Computed values

According to r2SCAN-L, Zn substituting for Ta in wolframite-type GaTaO4 (1 in 4) has a net spin moment of the cell of 3 μB and a largest spin moment on one atom of 0.622 μB.